DFT results

At the r2SCAN level, hexagonal barium plutonium nitride (BaPuN2) [P6_3/mmc, No. 194] shows an average Bader charge of Ba of 1.28 e, an average Bader charge of Pu of 1.99 e and an average Bader charge of N of -1.64 e.
According to r2SCAN+rVV10, trigonal rubidium sodium iridium chloride (RbNaIrCl6) [P312, No. 149] has a magnitude of the Na quadrupole coupling constant of 1.24 MHz, a highest pure quadrupole resonance frequency of sodium of 0.620 MHz, a V_zz(Cl) of 21.6 ×10²¹ V/m², an electric field gradient asymmetry η at the chlorine nucleus of 0.20, a magnitude of the Cl quadrupole coupling constant of 42.8 MHz and a highest pure quadrupole resonance frequency of chlorine of 21.5 MHz.